SnGeIn2O5 (space group P3m1) was studied in rev-vdW-DF2 (remark: doubtful: the gap is so narrow that the bands may be inverted), where its hole mass (harmonic mean over directions) equals 1.077 m_e.
ordered AgCd$_{0.5}$Zn$_{1.5}$GaS$_4$ (space group P1) (at 2 GPa) was studied in DFT (PBEsol), where its hole mass (harmonic mean over directions) equals 0.442 m_e.
Within DFT (PBEsol), ordered Ti$_{0.5}$Zr$_{0.5}$O$_2$ (space group C2/m) (+1.5% uniaxial strain along [001]) is found to have a hole mass (harmonic mean over directions) of 2.336 m_e, a median energy of the optical transitions of 6.633 eV, an energy relative to the unstrained cell of 1.456 meV/atom and a uniaxial stress, positive in tension of 2.510 GPa.
Rb$_2$LaBiS$_4$ (space group P2/m) was studied in DFT (r2SCAN), where its hole mass (harmonic mean over directions) equals 0.719 m_e.
Within DFT (PBEsol), Sr$_6$TeS$_4$Se (space group C2/m) (at 1.5 GPa) is found to have a hole mass (harmonic mean over directions) of 0.471 m_e.
Within DFT-LDA, CsCaP (space group P4/nmm) is found to have a hole mass (harmonic mean over directions) of 0.936 m_e, a shear modulus (Hill average) of 13.44 GPa, a Young's modulus (Hill average) of 34.70 GPa, an elastic constant C11 of 53.91 GPa and an elastic constant C12 of 11.11 GPa.
Within MS0, Ca$_4$H$_6$BrCl (space group C2/m) (-3% uniaxial strain along [010]) is found to have a hole mass (harmonic mean over directions) of 0.315 m_e.
Within mTASK, Sr$_2$HfPtO$_6$ (space group Fm$\bar{3}$m) (remark: doubtful) is found to have a hole mass (harmonic mean over directions) of 1.673 m_e.
Within mTASK, HfPt2Se6 (space group C2/m) is found to have a hole mass (harmonic mean over directions) of 0.729 m_e.
ordered CdS$_{0.25}$Te$_{0.75}$ (space group P$\bar{4}$3m) was studied in DFT (PBEsol), where its hole mass (harmonic mean over directions) equals 0.137 m_e.
PbV2O6 (space group P-31m) was studied in DFT (r2SCAN), where its hole mass (harmonic mean over directions) equals 0.596 m_e.
ReO3-type tungsten(VI) oxide (at 10 GPa) was studied in MN12-SX (remark: doubtful), where its hole mass (harmonic mean over directions) equals 1.508 m_e.